First-principles data

Calculations on the reaction Rh(MeCp)(chd)* + O* → Rh(cyclo[CH2CHCHCHCHCH])(MeCp)* + OH* on Rh(211) precovered with 7.9 O per nm² (1.78 nm² cell, chd: 1,3-cyclohexadiene) with r²SCAN+rVV10//rev-vdW-DF2 (remark: the same calculation in rev-vdW-DF2 missed its lab check on clean surfaces' barriers; the layer rearranges into a higher form than its reference, and a lower one may exist; an adsorbate's ring lies on the surface, and has nearly left its metal; the slab's lower magnetic state isn't used) yield an activation barrier from the separately adsorbed reactants of 0.90 eV.

Calculations on the surface step RuCl4* + Zn* → RuCl3* + ZnCl* on an Ru(0001) slab carrying 15.7 preadsorbed Zn atoms per nm² (1.02 nm² surface supercell) with optB88-vdW//rev-vdW-DF2 (remark: the same calculation in rev-vdW-DF2 missed its lab check on clean surfaces' barriers; the path's real top is probably higher; the barrier may be too low, as DFT didn't follow the whole path; only an estimate, as no saddle converged) yield an activation barrier from the separately adsorbed reactants of 0.29 eV.